Computed values

At the r2SCAN level, monoclinic Rb2PdHg2Cl8 in C2/m shows a mean distance from Hg to its 2 nearest neighbours of 2.337 Å.

According to r²SCAN+D3(BJ), CdHgSb4S8 in C2/m has a mean distance from Hg to its 2 nearest neighbours of 2.376 Å and a mean distance from Cd to its 2 nearest neighbours of 2.531 Å.